compound & symmetry & system & expt. & theory & remark & result \\
\hline
Ba2GeSe2S2 & P21/m & - & - & r²SCAN & doubtful & electron effective mass 0.65 m0 \\
Al2CuRu & P4/mmm & (110) surface plane, 8.7-Å-thick slab & - & GGA-PBE & - & mean nearest-neighbour (NN) spacing 2.558 angstrom; slab thickness d between the centres of the outermost atoms 6.681 angstrom; shortest interatomic distance d_min 2.501 angstrom \\
NaPF6 & R-3 & neutral P vacancy, 32-atom cell & - & LDA & - & cell spin magnetic moment 5 μ_B; largest on-site spin moment 0.825 μ_B \\
In2SeS & P3m1 & freestanding sheet, N = 2 layers & - & PBE+D3(BJ) & - & mean nearest-neighbour (NN) spacing 2.599 angstrom; out-of-plane distance between the outermost atoms 13.39 angstrom; average spacing between adjacent layers 8.018 angstrom \\
B2AsSb & R3m & - & - & HSE06 & - & calculated lowest direct band-gap energy E_dir 2.419 eV \\
Mo3WSe4Te4 & P3m1 & S on the Te site (site 1 of 4), site fraction 1/16 & - & rev-vdW-DF2 & - & a-axis length 3.405 angstrom; c-axis lattice parameter 27.09 angstrom; mean dopant–neighbour distance over the 3 closest atoms 2.421 angstrom; per-atom volume change ΔV/V0 -0.791 % \\
anatase-type ZrO2 & - & (001) surface plane, 16.2-Å-thick slab & - & HSE06@PBE & - & E_vac − E_VBM 7.15 eV \\
GaIn5Te2Se4 & - & freestanding sheet & - & HSE06@PBE & doubtful & electron affinity χ 4.13 eV \\
Bi2Sb2Se3Te3 & Cm & freestanding sheet, layer number N = 1 & - & HSE06@PBE & doubtful & electron affinity χ 4.61 eV \\
scheelite-type HfGeO4 & - & - & - & GGA-PBEsol & doubtful & mean nearest-neighbour (NN) spacing 1.836 angstrom \\
TiHfO4 & C2/m & (100) surface plane, 10.0-Å-thick slab & TiHfO4 (orthorhombic, Pbcn): optical gap 3.42 eV (nanostructure, nanocrystalline sputtered film, allowed indirect transition, optical transmission) & PBE+U & - & calculated band gap 2.32 eV \\
α-Sr3P2O8 & - & neutral P monovacancy, 52-site supercell & - & r2SCAN+D3(BJ) & - & cell spin magnetic moment 1 μ_B; largest on-site spin moment 0.465 μ_B \\
Ag4KCsCl4IBr & Pm & neutral interstitial H atom, 24-atom supercell, referenced to the pure elements & - & r2SCAN+D3(BJ) & - & formation enthalpy 1.42 eV \\
MnMg2B6 & C2/m & (001) surface plane, 12.4-Å-thick slab & - & GGA-PBE & doubtful: the result may have an error that comes from the set-up or the analysis & largest on-site spin moment 2.529 μ_B \\
Al4Ni3 & C2/m & (001) surface plane, 9.1-Å-thick slab & - & GGA-PBE & doubtful & electronic density of states near the Fermi level (within about 0.2 eV) 0.558 states/eV per atom \\
SnTaBa2O6 & P4/mmm & H on the O site (next to 2 Ta), with 16.7% hydrogen & - & GGA-PBEsol & - & electronic density of states near the Fermi level (within about 0.4 eV) 0.210 states/eV per atom \\
NbTaLi2O6 & R3 & Pd on the Li site (site 1 of 2), site fraction 1/8 & - & GGA-PBE & - & a-axis length 5.229 angstrom; c-axis lattice parameter 14.04 angstrom; mean dopant–neighbour distance over the 6 closest atoms 2.348 angstrom; per-atom volume change ΔV/V0 2.126 % \\
YIrAl & Imma & - & - & GGA-PBEsol & - & formation energy -0.86 eV atom⁻¹ \\
FeB4 & Pnnm & (010) surface plane, 10.5-Å-thick slab & - & r²SCAN & doubtful & vacuum work function 5.84 eV \\
FeCo & - & (110) surface slab, approximately 10 Å thick, with Ti on the outermost Fe sites & - & GGA-PBE & - & net magnetization 1.33 Bohr magnetons per atom \\
rock-salt AlAs & Fm-3m & Hg substituting for Al, 1 in 16 & - & GGA-PBEsol & doubtful & substitution energy E_sub 1.17 eV \\
Cd2AsPSe6 & - & freestanding sheet & - & LDA & doubtful & electron affinity χ 4.86 eV \\
GaAlO3 & R-3 & (11-20) surface, 9.8 Å film & - & HSE06@PBE & - & electron affinity χ 4.34 eV \\
AlGaP2 & P3m1 & (11-20) surface plane, 9.6-Å-thick slab & - & optB88-vdW & - & electron affinity χ 3.96 eV \\